{"formula": "wet-etch step in which H₃PO₄ in water breaks the Si-C bond of the SiC or SiCO model cluster SiF₃-CH₂SiH₃", "case": "3 additional explicit water molecules, 1 M etchant, associative pathway, not the lowest path found", "xc": "PBE0-D3(BJ)/SMD//B3LYP-D4", "remark": "this method missed its lab check", "ΔG‡(25 °C, largest rise from reactants or any earlier minimum) [kJ/mol]": 147.9}
{"formula": "decomposition of H₂O* into OH* and H* over Ru(0001) with MeCp preadsorbed at 1.9 × 10¹⁴ cm⁻²", "case": "slab cell with a surface area of 1.59 nm²", "xc": "r2SCAN+rVV10//rev-vdW-DF2", "remark": "the same calculation in rev-vdW-DF2 missed its lab check on clean surfaces' barriers; any barrier to entering the layer is left out", "apparent activation barrier, referenced to the gas-phase reactant [eV]": 0.03}
{"formula": "rhombohedral LaAlO3", "sg": "R-3c", "case": "Bi on Al's site, net spin 1 μB at charge +1 and 0 μB at charge 0", "xc": "HISS", "remark": "one charge is never the lowest (negative U); such barriers missed their lab check, and real ones can be far lower", "classical e⁻ capture barrier (CCD curve crossing, q_initial = +1) [eV]": 0.86, "Marcus barrier for electron capture in charge state +1 [eV]": 0.35, "classical hole trapping barrier from configuration-coordinate potential energy curves, defect charge 0 before capture [eV]": 1.19, "Marcus activation energy for hole capture by the defect in charge state 0 [eV]": 0.80}
{"formula": "amorphous GaZnO_x (Ga/Zn = 1/5)", "case": "O atom (bonded to 1 Ga and 3 Zn; to 1 Ga and 2 Zn without the defect; 3.87 Å from the defect) at an O vacancy holding one H (charge +1; as H on metal; the missing O was bonded to 1 Ga and 3 Zn; nearest metals Ga at 1.8 Å, Zn at 2.1 Å, Zn at 2.6 Å, Zn at 2.8 Å and Ga at 3.2 Å)", "xc": "LAK on r2SCAN geometries", "remark": "such values missed their lab check; a learned potential made the glass", "¹⁷O C_Q [MHz]": 4.11}
{"formula": "neodymium-doped tetragonal ZrO₂ (space group P42/nmc) with Nd on 6.25% of its cation sites and compensating vacancies on 1.56% of its O sites", "case": "epitaxially strained to the (111) plane of the polar phase at +2% biaxial strain, in its own lowest-energy orientation, single Zr₃₀Nd₂O₆₃ SQS", "xc": "r2SCAN", "remark": "the same calculation in r2SCAN+rVV10 missed its lab check; the tetragonal cell is distorted, and is tetragonal only on average", "total energy difference with respect to the Pca2_1 ferroelectric film [meV per formula unit]": -11.5}
{"formula": "a Ge vacancy near the interface of GeO2 on Ge(001)", "case": "7.9 Å into the Ge from interface 1, at a site bonded to 4 Ge, Fermi level at the VBM of Ge, against Ge", "xc": "HSE06", "remark": "one site in one model; not converged with the cell's size; not checked against measurements", "E^f (q = +1) [eV]": 3.45, "E^f (q = -1) [eV]": 3.14, "E^f (q = -2) [eV]": 3.31, "E^f (q = -3) [eV]": 4.00}
{"formula": "CO₂* → CO* + O* on Ir(211) precovered with 9.1 O/nm²", "case": "slab cell with a surface area of 1.09 nm²", "xc": "r2SCAN+rVV10//rev-vdW-DF2", "remark": "the same calculation in rev-vdW-DF2 missed its lab check on clean surfaces' barriers; the layer rearranges into a higher form than its reference, and a lower one may exist; the layer has a lower arrangement that the search missed; the search may have missed a lower arrangement of the layer", "reverse activation barrier from the separately adsorbed products [eV]": 0.81}
{"formula": "(100) HfF₄ surface", "case": "ligand transfer F* + Ga(CH3)3 → CH3* + GaF(CH3)2, which hands CH3 to a top Hf atom (originally bonded to 6 F), 1.52 nm² slab cell", "xc": "ωB97M-V//r2SCAN+rVV10", "remark": "not checked against measurements", "pre-reaction adsorption energy, negative for a bound state [eV]": -1.01, "reaction energy from the separated reactants to the separated products [eV]": 0.93, "reaction energy from the separated reactants to the adsorbed products, before desorption [eV]": -1.13, "desorption energy (E_des) of the gas-phase product [eV]": 2.06}
{"formula": "4H-SiC", "case": "Oᵢ-Mg_Si complex, 4H polytype, charge +1, spin 1/2, on the quasi-cubic site of Si, about C1 symmetry, nucleus: C with 3 Si at 1.82 to 1.83 Å and 1 Mg at 2.02 Å, 3.52 Å from the atom with the most spin", "xc": "DD-PBE0 on HSE06 geometries", "carbon-13 contact hyperfine coupling [MHz]": 7.77, "¹³C anisotropic hyperfine parameter b (A∥ = a + 2b) [MHz]": 10.1, "net unpaired spin inside the atomic Voronoi polyhedron [electrons]": 0.099}
{"formula": "(V_O + H) near the interface of amorphous Al₂O₃ with overlying orthorhombic Hf₀.₅Zr₀.₅O₂(100)", "case": "d_int = 0.7 Å (in a-Al₂O₃, from interface #1)", "xc": "HISS", "remark": "one site in one model; not checked against measurements", "energy gain on capture of a free H atom (positive if bound) without change of the charge state +1 [eV]": 3.84, "binding energy (positive if bound) relative to a free H atom (Fermi level at the CBM of orthorhombic Hf0.5Zr0.5O2) [eV]": 2.92}
{"formula": "amorphous In-Ga-Zn-O (In:Ga:Zn = 1:2:1)", "case": "O atom (bonded to 1 In and 2 Ga at 1.83 to 2.14 Å) (the higher in coupling of 2 such), quenched, defect-free, sample ID 6", "xc": "r2SCAN with semicore states", "remark": "such values missed their lab check; a learned potential made the glass", "¹⁷O C_Q [MHz]": 4.77}
{"formula": "triclinic ordered GeSe₀.₂₅S₀.₇₅", "sg": "P1̄", "case": "Naᵢ defect, ordered alloy", "xc": "r2SCAN+rVV10", "remark": "the guest may have taken a host atom's site; this charge state isn't settled", "shortest Na–S separation, defect charge -1 [Å]": 2.72}
{"formula": "adlayer of MeCp on Si-terminated HfSi(210) (axes b < c < a)", "case": "slab cell with a surface area of 2.14 nm²", "xc": "optB88-vdW//rev-vdW-DF2", "remark": "not checked against measurements", "average formation energy per adsorbate at a coverage of 0.5 nm⁻², relative to gas-phase CH₄ and H₂ [eV]": 4.76, "average formation energy per adsorbate at a coverage of 0.9 nm⁻², relative to gas-phase CH₄ and H₂ [eV]": 4.76, "average formation energy per adsorbate at a coverage of 1.4 nm⁻², relative to gas-phase CH₄ and H₂ [eV]": 4.75, "average formation energy per adsorbate at a coverage of 1.9 nm⁻², relative to gas-phase CH₄ and H₂ [eV]": 4.74, "average formation energy per adsorbate at a coverage of 2.3 nm⁻², relative to gas-phase CH₄ and H₂ [eV]": 4.91, "average formation energy per adsorbate at a coverage of 2.8 nm⁻², relative to gas-phase CH₄ and H₂ [eV]": 5.07}
{"formula": "cubic ordered Ga₀.₇₅Al₀.₂₅P", "sg": "P4̄3m", "case": "Niᵢ defect, ordered alloy", "xc": "r2SCAN with HSE06 band edges", "remark": "a lower state may be missing", "zero-phonon line for electron capture in charge state +1 [eV]": 1.71, "reorganization energy for electron capture by the q = +1 defect [eV]": 0.13, "avg. phonon energy (e⁻ capture at q = +1) [meV]": 35, "lower bound on the Huang–Rhys factor S for electron capture in charge state +1": 3.8, "classical barrier for nonradiative electron capture in the +1 charge state [eV]": 4.68, "free-to-bound emission linewidth at 300 K (electron capture in charge state +1) [eV]": 0.21}
{"formula": "gaseous AlMe2(GeH3)", "case": "name: (germyl)dimethylaluminium", "xc": "binary-encounter-Bethe (BEB) theory on G0W0 levels//ωB97X-D3(BJ)", "remark": "not checked against measurements", "total electron impact ionisation cross-section at 10 eV [Å²]": 0.129, "total electron impact ionisation cross-section at 12 eV [Å²]": 0.839, "total electron impact ionisation cross-section at 15 eV [Å²]": 3.00, "total electron impact ionisation cross-section at 20 eV [Å²]": 6.94, "total electron impact ionisation cross-section at 30 eV [Å²]": 11.8, "total electron impact ionisation cross-section at 50 eV [Å²]": 14.9}
{"formula": "H₃PO₄ + Ge(OH)(GeH₃)₂(OGeH₃) → P(O)(OH)₂(OGe(OH)(GeH₃)₂) + GeH₃(OH) in water", "case": "pure water as a continuum only, non-dissociated solutes at 1 mol/L", "xc": "DLPNO-CCSD(T)/CBS//B3LYP-D4 plus ωB97M-V/SMD solvation", "remark": "checked against only a few measurements", "Δ_rG(25 °C) [kJ/mol]": -16.8}
{"formula": "amorphous In-Ga-Zn-O (In:Ga:Zn = 4:2:3)", "case": "In atom (with a share of the trapped electrons; neighbours O at 2.13, 2.23, 2.25 and 2.27 Å; nearest metal Zn at 2.78 Å; 1.54 Å from the defect) at an O vacancy with one H 2.2 Å away (charge -1; as H on metal; the missing O was bonded to 2 In and 2 Ga; the metals nearest to the vacant site are In at 1.5 Å, Zn at 1.7 Å, In at 2.3 Å, Ga at 2.8 Å and Ga at 3.7 Å)", "xc": "LAK ΔSCF on r2SCAN geometries", "remark": "not checked against measurements; a learned potential made the glass; metals trap two of the electrons, and in HSE06 such forms are almost never as stable as charge +1; without the cell's charged background, about 0.2 eV higher per unit of positive charge", "In 3d XPS binding energy shift vs. the mean over In atoms in the defect-free film [eV]": 0.06}
{"formula": "bare MgO(100)", "case": "reaction MgCl2(N2H4)2* + 2 H* (on O) → Mg vacancy holding 2 H + MgCl2(N2H4)2(g) at a top Mg atom (originally bonded to 5 O), 1.41 nm² cell", "xc": "ωB97M-V//r2SCAN+rVV10", "remark": "not checked against measurements; a state may be metastable", "energy cost of releasing the etch product from the surface into the gas phase [eV]": 3.01}
{"formula": "hexagonal HfB₂", "sg": "P6/mmm", "case": "vacancy-mediated Mn diffusion, substitutional on the Hf site, paired with V_Hf", "xc": "r2SCAN", "remark": "not checked against measurements; activation energies built on it missed their lab check", "migration energy in the (001) plane [eV]": 5.34, "upper bound on the migration barrier for three-dimensional diffusion [eV]": 8.82, "energy of the highest solute–vacancy exchange transition state above the lowest-energy solute–vacancy pair [eV]": 2.32}
{"formula": "a single Ag adatom on bare InAs(110)", "xc": "transition-state theory on PBEsol with r2SCAN+rVV10's prefactor", "remark": "the same calculation in r2SCAN+rVV10 missed its lab check on barriers", "hopping rate per path in the easiest direction at 25 °C [s⁻¹]": 9.9e+09, "hopping rate per path in the easiest direction at 100 °C [s⁻¹]": 2.7e+10}
{"formula": "theta-Al₂O₃", "sg": "C2/m", "case": "N_O-Hf_Al complex, defect charge -1, electron spin 1/2, Al site with 6 bonds to O averaging 1.93 Å plus O site with 4 bonds to Al averaging 1.93 Å, symmetry close to Cs", "xc": "r2SCAN on HSE06 geometries", "sum of Al atomic spin populations [electrons]": 0.28, "sum of Hf atomic spin populations [electrons]": 0.36, "sum of N atomic spin populations [electrons]": 0.00, "sum of O atomic spin populations [electrons]": 0.37}
{"formula": "orthorhombic Si₂N₂O", "sg": "Cmc2₁", "case": "C_N-C_N complex, charge -1, spin 1/2, about C1 symmetry, nucleus: Si with 1 O at 1.64 Å, 2 N at 1.72 to 1.73 Å and 1 C at 1.79 Å, 1.79 Å from the atom with the most spin", "xc": "DD-PBE0 on HSE06 geometries", "net unpaired spin inside the atomic Voronoi polyhedron [electrons]": 0.020}
{"formula": "Si–N bond-breaking reaction between H₃PO₄ and Si(NHSiH₃)₂(OH)-NHSiH₃ (silicon nitride in the cluster approximation) under aqueous conditions", "case": "3 added explicit waters, c(etchant) = 1 mol/L, along the associative path", "xc": "ωB97M-V/SMD//B3LYP-D4", "remark": "this method missed its lab check", "electronic energy of INT1 (adduct) relative to the isolated reactants [kJ/mol]": -78.4, "ΔE(TS2, Si–N cleavage) relative to separated reactants [kJ/mol]": -62.5}
{"formula": "hexagonal TiB₂", "sg": "P6/mmm", "case": "Pt_B defect, Δμ_i ≤ 0 and vacancy E_f ≥ 0 as the only bounds on the rich limits, no limits from other compounds", "xc": "PBEsol on r2SCAN geometries", "remark": "not checked against measurements; may not be converged with the cell's size", "dissolution energy of Pt from bulk Pt (Ti-rich) [eV]": 4.01, "dissolution energy of Pt from bulk Pt (B-rich) [eV]": 5.71}
{"formula": "wurtzite Al₀.₆₇Sc₀.₃₃N(0001) thin-film capacitor with its top and bottom Mo(110) electrodes shorted together", "case": "8 cation planes thick, ordered alloy with zigzag chains of the rarer cation, at -1% biaxial strain, bcc Mo strained to fit the film, abrupt single-domain model, at the interface that the polarization points away from", "xc": "r2SCAN+rVV10", "remark": "not checked against measurements; the electrode is strained by up to 5.3%", "interfacial separation (outermost film cations to first electrode plane) [Å]": 2.59, "vertical buckling in the electrode's terminating layer at the interface [Å]": 0.32, "net Bader charge on the half of the electrode adjacent to the interface [e/nm²]": 3.41, "average atoms-in-molecules (AIM) charge q(N) of the film's outermost nitrogen [e]": -2.02, "maximum height of the film's N atoms above its outermost cation plane [Å]": 0.90}
{"formula": "titanium adatom defect on an unsupported 2H-WSe₂ monolayer with 2% in-plane biaxial tensile strain", "xc": "r2SCAN+rVV10", "remark": "such values missed their lab check", "(+1/+2) CTL above the VBM [eV]": -0.15, "(+1/+2) CTL below the CBM [eV]": 1.61, "(+2/+1) charge transition level relative to the vacuum level [eV]": -5.59, "(0/+1) CTL above the VBM [eV]": 0.05, "(0/+1) CTL below the CBM [eV]": 1.41, "(+1/0) charge transition level relative to the vacuum level [eV]": -5.39}
{"formula": "orthorhombic Sb2Se3", "sg": "Pnma", "case": "interstitial Pt", "xc": "DD-RSH-CAM", "remark": "this charge state isn't settled", "shortest Pt–Se separation, defect charge +4 [Å]": 2.55, "shortest Pt–Se separation, defect charge 0 [Å]": 2.40, "shortest Pt–Se separation, defect charge -2 [Å]": 2.54, "shortest Pt–Se separation, defect charge -4 [Å]": 2.54}
{"formula": "amorphous In-Ga-Zn oxide (In:Ga:Zn = 1:4:1)", "case": "O atom (bonded to 3 Ga; 2.82 Å from the defect) at an O vacancy holding one H (charge +1; as H on metal; the missing O was bonded to 1 In and 2 Ga; nearest metals Ga at 2.0 Å, In at 2.1 Å, Ga at 2.2 Å, Ga at 3.1 Å and In at 3.6 Å)", "xc": "r2SCAN", "remark": "such values missed their lab check; a learned potential made the glass", "¹⁷O C_Q [MHz]": 4.56, "EFG asymmetry parameter η": 0.40}
{"formula": "Si-Si bond cleavage in Si(SiH₃)(OH)₂-SiH₃ (a cluster model of silicon) by HF₂⁻ in aqueous solution", "case": "4 added explicit waters, c(etchant) = 1 mol/L, along the associative path", "xc": "ωB97M-V/SMD//B3LYP-D4", "remark": "this method missed its lab check; the change with temperature is unreliable", "ΔG‡(80 °C, largest rise from reactants or any earlier minimum) [kJ/mol]": 58.8, "log10(k_Eyring/s⁻¹) per bond at 80 °C with 1 mol/L etchant": 4.2}
{"formula": "amorphous In-Ga-Zn-O (In:Ga:Zn = 2:1:3)", "case": "Zn atom (neighbours O at 1.90, 1.98, 1.99 and 2.04 Å; nearest metal Zn at 2.82 Å; 2.39 Å from the defect) at an O vacancy (charge +2; the missing O was bonded to 2 In and 1 Zn; nearest metals Zn at 2.4 Å, Zn at 2.6 Å, In at 2.7 Å, In at 3.0 Å and In at 3.1 Å)", "xc": "HSE06 ΔSCF on r2SCAN geometries", "remark": "not checked against measurements; a learned potential made the glass; without the cell's charged background, about 0.2 eV higher per unit of positive charge", "Zn 2p XPS binding energy shift vs. the mean over Zn atoms in the defect-free film [eV]": 0.76}
{"formula": "ordered Hf₀.₅Zr₀.₅O₂", "sg": "Pc", "case": "Rh_Hf defect, net magnetization 2 μB (q = +1), 1 μB (q = 0)", "xc": "DD-r2SCAN", "remark": "such values missed their lab check", "ΔE_rel at q = +1, initial geometry q = 0 [eV]": 0.95, "Huang–Rhys factor S for relaxation in charge state +1 from the geometry of charge state 0": 26, "1D effective phonon energy ħΩ, charge +1, +1/0 CCD [meV]": 29, "ΔE_rel at q = 0, initial geometry q = +1 [eV]": 1.02, "Huang–Rhys factor S for relaxation in charge state 0 from the geometry of charge state +1": 29, "1D effective phonon energy ħΩ, charge 0, +1/0 CCD [meV]": 29}
{"formula": "gaseous AsCl2(OiPr)", "case": "name: dichloro(isopropoxy)arsine", "xc": "CCSD(T)//ωB97X-D3(BJ)", "remark": "not checked against measurements", "IP_vert [eV]": 10.54, "EA_ad [eV]": 1.28, "anion VDE [eV]": 3.42}